Calculated properties

- SiI₂* dissociation to SiI* + I* at the (111) surface of copper: optB88-vdW//rev-vdW-DF2 (remark: the same calculation in rev-vdW-DF2 missed its lab check; no saddle was found on the path) maximum energy along the proposed reaction path, relative to the adsorbed reactant 0.00 eV, highest energy on the proposed pathway, relative to the vapour-phase reactant -2.24 eV
- a free-standing (110) film of 8 cation layers cut from polar orthorhombic (Pca21) Hf0.5Zr0.5O2, polar axis c, Hf and Zr in alternate planes, with 3 HF taken up on each face per 37 Å² cell: PBEsol on r2SCAN+rVV10 geometries (remark: not checked against measurements) surface energy (mean of both faces, relative to the crystal and free HF at 0 K) -0.98 J m⁻², energy above the monoclinic bulk (space group P21/c), with HF referenced to the free molecule at 0 K -226.7 meV per cation, energy of the uncleaved crystal above the bulk monoclinic phase (space group P21/c) 55.8 meV per cation, adsorption energy per HF relative to the bare film (negative if favorable) -1.972 eV
- gas-phase dissociation SnCl3(OEt)⁺ → SnCl2(OEt)⁺ + Cl: ωB97M-V//ωB97X-D3(BJ) (remark: not checked against measurements; the ion is at best metastable) 0 K dissociation energy 2.02 eV
- Σ13 (320)[001] symmetric tilt grain boundary in fluorite CoSi2: PBEsol + Landauer transport (remark: the same calculation in r2SCAN missed its lab check on pure metals' clean boundaries; a lower structure may exist; may depend on the cell's size; its magnetic state is unsure) resistance-area product 2.07 fΩ m², mean electron reflectance 62.6 %, area-normalised Landauer conductance, G/A 0.3023 ×10¹⁵ S/m²
- Si-terminated fluorite NiSi2(111) under a thin melt-quenched SiO2 layer, coverage 40 atoms/nm², average of 2 configurations, as-cut spacing of 0.78 Å between the top substrate layer and the next (Ni) layer, 151 Å² surface cell: PBEsol + Boltzmann transport (remark: the same calculation in r2SCAN missed its lab check on pure metals; a learned potential made the layer) non-specularity 1 − p of electron scattering (0 if specular) 0.708, thickness-normalised excess resistivity Δρ·d for one surface of a thick film 20.05 μΩ cm nm
- SiMe3(NMe2) adsorbed on bare α-quartz SiO2(0001), closed by siloxane bridges, adsorbed as the whole molecule, 0.70 per square nanometre: RPA@PBEsol//r2SCAN+rVV10 (remark: not checked against measurements) electronic adsorption energy ΔE_ads, exothermic negative -0.35 eV
- clean NiAl(110) slab, C atom (in a molecule with no bond to the surface; bonded to 2 H and 2 C; one of 2 alike) of intact adsorbed Ru(EtCp)2, adsorbed at an areal density of 1.08/nm²: r2SCAN on r2SCAN+rVV10 geometries net Bader charge of the carbon atom in the ground state 0.05 e
- Si (001) (2×1 phase, Cl-capped elsewhere), band of the bend of SeH bonded to Si (one mode per cell) at the reacting site after the step H2Se(g) → SeH* + H* (at the two atoms of one dimer (bare Si and bare Si)), supercell cross-section 2.4 nm²: DFT (PBEsol) (remark: not checked against measurements; the product may have lower forms; rough, from few k-points) in-plane IR intensity per cell (x + y) 68 km/mol
- dinickel silicide [Pnma], Cu_Ni, Ni (4c), 1NN: Si, 2.32 Å: LAK + defect scattering theory (remark: not checked against measurements) Δρ0,avg/c in the dilute limit 3.43 μΩ cm per at.%
- solid Mn2(C4H14NSi2)4 (C4H14NSi2 has SMILES C[SiH](C)[N-][SiH](C)C), molecular crystal, SG P1̄, 1 f.u./primitive cell: rev-vdW-DF2 (remark: the crystal's bond lengths may be wrong, to judge by measurements) crystal density 1.227 g/cc
- AlN (wurtzite), La content 33.3% of cation sites, (0001) film, in-plane biaxial strain +3%, a single quasi-random Al₃₂La₁₆N₄₈ configuration: DFT (LDA) (remark: the same calculation in r2SCAN+rVV10 missed its lab check) square of the thickness-mode electromechanical coupling factor kt 6.7 %
- cobalt [P6₃/mmc], Si randomly substituted for Co, 6.2 per 100 host sites, ferromagnetic initial configuration: DFT (PBEsol) minimum interatomic distance r_min for Si-Si pairs 2.54 angstrom, minimum interatomic distance r_min for Si-Co pairs 2.35 angstrom, minimum interatomic distance r_min for Co-Co pairs 2.37 angstrom